According to optB88-vdW//rev-vdW-DF2, the dissociation of adsorbed CH3CH2CHC into adsorbed CH3CHCHC and H on Pt(111) (remark: the same calculation in rev-vdW-DF2 missed its lab check) has an activation barrier from the adsorbed reactant of 0.86 eV. At the optB88-vdW//rev-vdW-DF2 level, (CH3)2NNH2* dissociation into N(CH3)2* and NH2* on I-precovered Mo(110) (5.3 I/nm²) (periodic surface cell of 1.12 square nanometres) (remark: the same calculation in rev-vdW-DF2 missed its lab check on clean surfaces' barriers; the barrier may be too high, as the path starts above the reactants' lowest state; the layer rearranges into a higher form than its reference, and a lower one may exist) shows an activation barrier from the adsorbed reactant of 0.76 eV and an energy of the transition state less that on the clean surface, both relative to the gas of 1.25 eV.